Calculated properties

substitutional N at the O site in a-InGaZnO with In:Ga:Zn = 10:1:1 (on O site, pre-defect bond distances 2.03 Å to Zn and 2.13/2.16/2.37 Å to In) was studied in HSE06 hybrid DFT (remark: a learned potential made the glass; not checked against measurements, and a related check on crystals missed; a single hole may be bound too weakly; one site in one model; includes a lasting rearrangement of the glass), where its transition level below conduction band (+1/0) equals 0.22 eV and its transition level above valence band (+1/0) equals 1.79 eV.
The reaction SiMe3(NMe2) → SiMe3* + NMe2* (with further changes of bonds; SiMe3(NMe2) = (dimethylamino)trimethylsilane) on clean TiSi2(001) with the C54 structure (1.57 nm² supercell) was studied in r2SCAN+rVV10 (remark: the slab has a lower form), where its Si-N distance at the transition state (a bond that the reaction breaks) equals 2.02 Å and its lower bound on the transition state's imaginary frequency equals 57 cm-1.
Within HSE06 on r2SCAN geometries, an O atom (bonded to 2 In, 1 Ga and 1 Zn; 3.14 Å from the defect) at interstitial H (charge -1; as a hydroxyl; nearest metals Ga at 2.5 Å, Ga at 2.6 Å, Zn at 2.6 Å, Ga at 2.8 Å and Zn at 2.9 Å) in a-InGaZnO4 obtained at a quenching rate of 270 K ps⁻¹ (remark: such values missed their lab check; a learned potential made the glass; it may ionize in a larger cell; metals trap two of the electrons, and in HSE06 such forms are almost never as stable as charge +1) is found to have a quadrupole coupling C_Q of ¹⁷O of -2.90 MHz.
Within r2SCAN+rVV10, AlN in the zinc blende structure with beryllium occupying 2.08% of the cation sites and oxygen 2.08% of the anion sites (fully relaxed, single Al47BeN47O SQS) is found to have an effective coordination number of Al of 4.0, a mean bond length of Al of 1.888 Å, an effective coordination number of Be of 3.0, a mean bond length of Be of 1.724 Å, an effective coordination number of N of 4.0 and a mean bond length of N of 1.885 Å.
the aqueous oxidation of the Si-H bond of Si(GeH3)(SiH3)2-H (a cluster model of SiGe) by HO2⁻ (3 further explicit waters, etchant at 1 mol/L, multistep oxidation) was studied in ωB97M-V/C-PCM//B3LYP-D4 (remark: this method missed its lab check; probably too high, as this functional overestimates saddles with a long O-O bond), where its Gibbs energy barrier at 25 °C (largest rise from the reactants or any minimum reached first) equals 87.0 kJ/mol and its log10 of the Eyring rate per bond in s⁻¹ (25 °C, 1 mol/L of etchant) equals -2.5.
gaseous Y(EtCp)3 (name: tris(ethylcyclopentadienyl)yttrium) was studied in r2SCAN-D4//ωB97X-D3(BJ) (remark: not checked against measurements; more diffuse functions might bind the anion more), where its adiabatic electron affinity equals 0.44 eV and its anion vertical detachment energy equals 0.37 eV.
Within RPBE//rev-vdW-DF2, adsorbed NCCN on Rh(111) (remark: the same calculation in rev-vdW-DF2 missed its lab check) is found to have a formation energy (against NH3(g), CH4(g) and H2(g)) of 6.00 eV.
Within ωB97M-V//ωB97X-D3(BJ), the gas-phase ion-pair formation e⁻ + ZnEtBr → ZnEt⁺ + Br⁻ + e⁻ (remark: not checked against measurements) is found to have a thermochemical threshold energy at 0 K of 7.78 eV.
Within ωB97M-V//ωB97X-D3(BJ), the gas-phase dissociation CH2FCH2⁻ (in loosely held pieces) → CH2FCH⁻ (as loosely held pieces) + H (parent molecule: 2-fluoroethyl radical) (remark: not checked against measurements) is found to have a dissociation energy at 0 K of 4.42 eV.
Within ωB97M-V//ωB97X-D3(BJ), the gas-phase unimolecular decomposition of the RhCl(NH2) cation to Rh(NH2) + Cl⁺ (remark: not checked against measurements) is found to have a dissociation energy at 0 K of 7.56 eV.
Within r2SCAN+rVV10, an O atom (in O2S; bonded to S, and to Si of the surface; accepting an H bond from O) of reacted SO2 (inserted into a surface Si-O bond) on non-crystalline SiO2 carrying 4.1 OH per nm² of surface (θ = 0.69 nm⁻²) (remark: one small patch, and a learned potential made the glass; the surface is metastable, as it has a lower form; other products may be lower) is found to have a bond length O-S of 1.63 Å, a bond length O-Si (to the surface) of 1.68 Å, a hydrogen-bond length from H to its acceptor (accepted from O) of 1.94 Å and a height above the adsorbate-free surface's top heavy atom of -0.6 Å.
Within ωB97X-D3(BJ), gaseous IrOF3⁻ (quartet, anion of: trifluorooxoiridium) (remark: a ground state's spin is unsure) is found to have a largest F-Ir-O angle of 180 degrees.
Within r2SCAN meta-GGA, interstitial Si in 4H-SiC [P63mc] (4H polytype, charge -2, C1 symmetry) (remark: further local modes may be missing) is found to have a mean distance from Si to 2 C neighbours (for the defect's Si) of 1.859 Å and a net spin moment of 0 μB.
gaseous LaCl2(SMe) (name: dichloro(methanethiolato)lanthanum) was studied in ωB97M-V//ωB97X-D3(BJ), where its La 5d share of the extra electron's orbital in the relaxed anion equals 45 %, its La 6s share of the extra electron's orbital in the relaxed anion equals 40 %, its share of the extra electron's orbital in the relaxed anion that lies outside the free atoms' occupied shells equals 14 % and its root-mean-square radius of the extra electron's orbital in the relaxed anion equals 2.4 Å.
Within ωB97M-V//ωB97X-D3(BJ), the reaction VH4(g) + e⁻ → VH3⁻(g) + H(g) (remark: not checked against measurements) is found to have a thermochemical threshold energy at 0 K of 0.09 eV.
the ruthenium boride Ru2B3 [P63/mmc] was studied in optB88-vdW//rev-vdW-DF2 (remark: not checked against measurements), where its harmonic free energy of formation at 200 °C equals -0.299 eV/atom, its harmonic free energy of formation at 300 °C equals -0.299 eV/atom and its harmonic free energy of formation at 400 °C equals -0.299 eV/atom.
Within ωB97M-V/SMD//B3LYP-D4, the reaction of Si(OH)3-SiH3 with H2O2/HF in water (Si-Si bond oxidation, silicon cluster model) (3 additional explicit water molecules, 1 M preassociated etchant, stepwise oxidation) (remark: this method missed its lab check) is found to have a Gibbs energy of the reactant complex relative to the separated reactants (25 °C) of 16.2 kJ/mol, a Gibbs energy of the first transition state relative to the separated reactants (Si-O forms and H transfer, 25 °C) of 69.0 kJ/mol, a Gibbs energy of the intermediate relative to the separated reactants (adduct, 25 °C) of 66.1 kJ/mol, a Gibbs energy of the second transition state relative to the separated reactants (Si-O forms, Si-Si breaks, O-O breaks and 2 H transfers, 25 °C) of 98.6 kJ/mol and a Gibbs energy of the product complex relative to the separated reactants (25 °C) of -539.7 kJ/mol.
a bilayer of α-In2Se3 (fourfold side down) in AbBcA BcCaB stacking (site order: bottom to top, uppercase = anion) was studied in r2SCAN+rVV10 (remark: rough, as the gap is nearly or fully closed; a layer's own planes slip at some shifts, so it may keep its form only by symmetry), where its interlayer spacing between the facing atomic planes equals 3.070 Å, its interlayer shear mode of rigid layers equals 12.5 cm-1 and its interlayer breathing mode of rigid layers equals 20.3 cm-1.
Ta(110) under 3% of biaxial tension was studied in DFT (PBEsol), where its work function equals 4.77 eV.
Within r2SCAN meta-GGA, an In atom (bonded to 4 O; to 5 O without the defect; 3.55 Å from the defect) at an O vacancy holding two H (charge +2; as one H on metal and a hydroxyl; the missing O was bonded to 1 In and 2 Ga; nearest metals Ga at 1.8 Å, Ga at 1.9 Å, In at 2.4 Å, Ga at 3.4 Å and In at 3.8 Å) in indium gallium oxide (amorphous, 1 In per 1 Ga) (remark: not checked against measurements; a learned potential made the glass; without the cell's charged background, about 0.2 eV higher per unit of positive charge; with the core hole its sign may differ) is found to have an initial-state In 1s binding-energy shift (relative to its element's mean in the defect-free film) of 0.55 eV and an initial-state In 1s binding-energy shift (relative to the same atom without the defect) of 0.21 eV.
RuO4 + HCHO → RuO2(HCOO)(OH) (addition, gas phase) was studied in PW6B95-D3(BJ)//ωB97X-D3(BJ) (remark: not checked against measurements), where its reaction enthalpy at 298 K equals -282.8 kJ/mol.
A full inhibitor layer of diethyl disulfide (bound by Et2S2 → Et2S2*) on amorphous HfO2 with 6.7 OH per nm² (1.19 nm² cell, 0.8 molecules per nm²) was studied in transition-state theory on rev-vdW-DF2//r2SCAN+rVV10 (remark: r2SCAN+rVV10 missed its lab check on layers' densities and losses; one more molecule would fit; one patch of a glass that a learned potential made; this layer may not form), where its log10 of the rate constant of molecular desorption in s⁻¹ (150 °C) equals 5.6, its log10 of the rate constant of molecular desorption in s⁻¹ (250 °C) equals 7.9, its log10 of the rate constant of molecular desorption in s⁻¹ (350 °C) equals 9.4 and its log10 of the rate constant of molecular desorption in s⁻¹ (450 °C) equals 10.4.
Within RPBE//rev-vdW-DF2, the reaction AlH(CH3)2Cl* + ScCl2* → Al(CH3)2Cl* + ScHCl2* on the Al/Sc-terminated Al3Sc(111) surface (remark: this method puts whole depositions too far uphill) is found to have a reaction energy (each species adsorbed separately) of -0.10 eV.
Within DFT (PBEsol), layered hexagonal (held flat) AlN with Mg on 25% of the cation sites and Hf on 25% of the cation sites (stress-free, one quasi-random Al24Mg12Hf12N48 cell) (remark: not checked against measurements) is found to have a lattice constant a of 3.490 Å and a lattice constant c of 4.318 Å.
the gas-phase reaction Ru(dmpd)2 + Si(NH2)4 → Ru(NHSi(NH2)3)(dmpd) + Hdmpd (second reactant: a molecular model of an amino group; surface modeled: silicon nitride; Hdmpd: 2,4-dimethyl-1,3-pentadiene, dmpd: 2,4-dimethylpentadienyl) was studied in r2SCAN-D4//ωB97X-D3(BJ) (remark: not checked against measurements; the new group bends back onto the metal, which a surface may not allow), where its reaction enthalpy at 298 K equals 87.5 kJ/mol.
The (H_i + F_O) complex in cubic yttrium sesquioxide (ground-state configuration in each charge state) was studied in DD-r2SCAN (remark: the pair may not be bound; not checked against measurements), where its transition level above valence band (+2/0) equals 3.81 eV, its pressure coefficient of the transition level's height above the valence band (+2/0) equals -2 meV/GPa and its pressure coefficient of the transition level's depth below the conduction band (+2/0) equals 32 meV/GPa.
Within BEEF-vdW on rescaled rev-vdW-DF2 geometries, Cl substituting for one Si atom at a depth of 1.9 Å in Co/Si-terminated CoSi2(110) (remark: the same calculation in rev-vdW-DF2 missed its lab check on pure metals) is found to have a substitution energy (Cl taken from gaseous HCl minus ½ H2, Si returned to solid Si) of 3.63 eV and a segregation energy (from the like site 3.8 Å deep, negative if this site is favored) of 0.30 eV.
Within HSE06 hybrid DFT, L12 TaRh3 [Pm-3m] (remark: not checked against measurements) is found to have a ballistic conductance per area (across the (001) plane) of 0.670 ×10¹⁵ S/m², a ballistic conductance per area (across the (110) plane) of 0.651 ×10¹⁵ S/m², a ballistic conductance per area (across the (111) plane) of 0.658 ×10¹⁵ S/m² and a ballistic conductance per area (mean over all planes) of 0.659 ×10¹⁵ S/m².
Within DFT (PBEsol), anatase TiO2 co-doped with 1 Gd on Ti and 1 F on O sites per 8 formula units (lowest-energy configuration found, zero stress) (remark: the same calculation in r2SCAN+rVV10 missed its lab check; these methods wrongly put other TiO2 phases below rutile) is found to have an energy relative to the rutile phase of -86.4 meV per formula unit.
the gas-phase dissociation BMeF → BMe + F was studied in r2SCAN-D4//ωB97X-D3(BJ) (remark: not checked against measurements), where its bond dissociation energy at 0 K equals 6.36 eV.
The Zr_Cd defect in wurtzite cadmium monosulfide [P63mc] was studied in r2SCAN+rVV10 with HSE06 band edges + a polaron self-interaction correction, where its zero phonon line (hole capture at charge +1) equals 1.78 eV, its relaxation energy (hole capture at charge +1) equals 0.37 eV, its mean phonon energy (hole capture at charge +1) equals 37 meV, its lower bound on the Huang Rhys factor (hole capture at charge +1) equals 10.2, its classical barrier to nonradiative capture (hole capture at charge +1) equals 1.31 eV and its emission width at 300 K (hole capture at charge +1) equals 0.35 eV.
Within PBEsol ΔSCF on r2SCAN+rVV10 geometries, a C atom (bonded to H and 2 C, and to Mo of the surface) of intact adsorbed CoCp2 on clean (110) surface of molybdenum (θ = 0.89 nm⁻²) (remark: not checked against measurements; partly dissociated, with a bond stretched by over 18%) is found to have a core-level C 1s binding-energy shift (relative to C bonded to 4 H in gaseous CH4, after adding the adsorbate-free surface's work function) of -2.22 eV.